Calculated properties

| Formula | Space group | Case | Functional | Remark | Result |
|---|---|---|---|---|---|
| Sr3Al2O6 | I4/mmm | +1.6% biaxial strain in the (001) plane, other dimensions held | PET-OMAD-S+D3(BJ) (machine-learned potential) | - | energy difference ΔE with respect to the unstrained lattice 6.841 meV per atom; mean in-plane stress σ_∥ (positive = tensile) 5.285 GPa |
| Sn₂CaS₃ | I4/mmm | +1% uniaxial strain along [100] | PET-OMAD-S (machine-learned potential) | - | energy difference ΔE with respect to the unstrained lattice 0.433 meV per atom; uniaxial stress σ (positive in tension) 0.587 GPa |
| ordered Mg₀.₂₅Cd₀.₂₅Zn₀.₅S | Cm | +0.8% biaxial strain in the (001) plane | GGA-PBEsol | - | energy difference ΔE with respect to the unstrained lattice 0.720 meV per atom; mean in-plane stress σ_∥ (positive = tensile) 0.674 GPa |
| PdLiKCl₆ | P312 | -2.4% biaxial strain in the (11-20) plane | r²SCAN+D3(BJ) | - | energy difference ΔE with respect to the unstrained lattice 2.372 meV per atom; mean in-plane stress σ_∥ (positive = tensile) -0.610 GPa |
| Zn₂MgS₂Se | I4̄m2 | +1.5% shear strain between [110] and [001] | GGA-PBEsol | - | energy difference ΔE with respect to the unstrained lattice 0.540 meV per atom; shear stress component 0.537 GPa |
| hexagonal MoP | - | +1.2% shear strain between [11-20] and [0001] | PET-OMAD-S (machine-learned potential) | - | energy difference ΔE with respect to the unstrained lattice 0.987 meV per atom; shear stress component 1.905 GPa |
| 3R-WS2 | R3m | +2.4% uniaxial strain along [1-100], other dimensions held | GFN1-xTB (tight binding) | doubtful: it relaxed to a cell whose proportions differ from the given one's by over 8% | energy difference ΔE with respect to the unstrained lattice 5.980 meV per atom; uniaxial stress σ (positive in tension) 4.569 GPa |
| In2AlAsSb2 | I-4m2 | +3% biaxial strain in the (001) plane | GGA-PBEsol | - | energy difference ΔE with respect to the unstrained lattice 11.02 meV per atom; mean in-plane stress σ_∥ (positive = tensile) 1.870 GPa |
| GaSc₂N₃ | I4/mmm | +2% biaxial strain in the (001) plane | r²SCAN | - | energy difference ΔE with respect to the unstrained lattice 9.240 meV per atom; mean in-plane stress σ_∥ (positive = tensile) 6.489 GPa |
| ordered Ge₀.₅Si₀.₅C | P6̄m2 | -0.5% uniaxial strain along [11-20] | r²SCAN+D3(BJ) | - | energy difference ΔE with respect to the unstrained lattice 0.546 meV per atom; uniaxial stress σ (positive in tension) -2.262 GPa |
| orthorhombic SiS₂ | - | -2.25% uniaxial strain along [010] | rev-vdW-DF2 | - | energy difference ΔE with respect to the unstrained lattice 0.251 meV per atom; uniaxial stress σ (positive in tension) -0.115 GPa |
| MgNaRbO₂ | C2/c | +1.5% biaxial strain in the (001) plane | r²SCAN | - | energy difference ΔE with respect to the unstrained lattice 2.210 meV per atom; mean in-plane stress σ_∥ (positive = tensile) 1.463 GPa |